Simulation summary

Crystal	Space group	System	Functional	Coherence fraction κ_C/κ_L at 300 K (MLIP, BTE) [%]	Four-phonon scattering fraction for heat-carrying phonons at 300 K (BTE, MLIP) [%]	Phonon mean-free-path at a normalised accumulated thermal conductivity of 0.5 at 300 K (Peierls–Boltzmann equation, ML interatomic potential) [nm]
LiGeON	Pnma	temperature: 300	Boltzmann equation in PET-MAD, on a structure that the potential relaxed and DFT didn't	1	6	60.5